Ir(111), with a quarter layer of O in fcc hollows (2×2), recoil ejection of O from the surface, outermost surface O, 3-fold coordinated to Ir, kicked straight out along the normal, lateral cell area 1.02 nm², 0 K by r²SCAN => mean length of its O-Ir bonds to the surface (before the kick) 2.04 Å, Bader charge of the kicked O (before the kick) -0.78 e, mean Bader charge of the Ir bonded to it (before the kick) 0.21 e